At the r2SCAN+rVV10 level, a surface N atom (bonded to Ta, and to 2 Si of the adsorbate; 1.3 Å above the adsorbate-free surface's top heavy atom) beside reacted trisilylamine (split into SiH2 (on N and Ta), 3 × H (on Ta) and H4NSi2 (on N and Ta)) on distorted, bare (100) slab of cubic TaN (at a coverage of 0.65/nm²) (remark: the thin slab distorts; the surface is metastable, as it has a lower form; other products may be lower) shows a N-Ta bond distance of 2.01 angstrom, a smallest r(N–Si) to the adsorbed species of 1.74 angstrom and a longest N–Si(ads) bond length of 1.77 angstrom.
At the PBEsol at r2SCAN's lattice level, the (N_O–Ta_Hf) defect complex in ordered Hf₀.₅Zr₀.₅O₂ (Pc, monoclinic) (C1-symmetry defect of charge 0 at a 4-fold coordinated oxygen site, polar orthorhombic structure with alternating (001) layers of hafnium and zirconium) shows a bond length r(N–Ta) in the defect centre of 1.980 angstrom.
At the HSE06 at r2SCAN's lattice level, the (N_O–Ta_Hf) defect complex in monoclinic HfO₂ (charge state 0, 4-fold coordinated O site, C1 symmetry) shows a bond length r(N–Ta) in the defect centre of 1.970 angstrom.